Simulation summary

SrRuFeO6 (space group No. 163), (0001)-plane biaxial strain: -4.5%, cell clamped out of plane; HSE06 hybrid DFT; average of the two in-plane principal stresses (tension taken as positive): -17.92 GPa
AgCu4CoSn2 (space group Pmm2), -1% biaxial strain in the (010) plane; optPBE-vdW; average of the two in-plane principal stresses (tension taken as positive): -1.459 GPa
PbMgSn3Se2Te3 (space group No. 38), (001) plane strained biaxially by +1%; r2SCAN meta-GGA; average of the two in-plane principal stresses (tension taken as positive): 1.139 GPa
CrIr7 (space group No. 225), (111) plane strained biaxially by -1.5%; DFT (PBEsol); average of the two in-plane principal stresses (tension taken as positive): -13.48 GPa
Cd3Hg2ZnTe6 (space group No. 8), (001)-plane biaxial strain: +3%, cell clamped out of plane; r2SCAN meta-GGA; average of the two in-plane principal stresses (tension taken as positive): 2.483 GPa
CdSe (space group No. 136), (100) plane strained biaxially by +3%; r2SCAN meta-GGA; average of the two in-plane principal stresses (tension taken as positive): 1.576 GPa
Cu2GaAlO4 (space group No. 164), (0001) plane strained biaxially by +0.8%; DFT (PBEsol) (remark: doubtful); average of the two in-plane principal stresses (tension taken as positive): 2.162 GPa
GaAlBi2 (space group No. 25), (001)-plane biaxial strain: +3%, cell clamped out of plane; r2SCAN meta-GGA; average of the two in-plane principal stresses (tension taken as positive): 2.588 GPa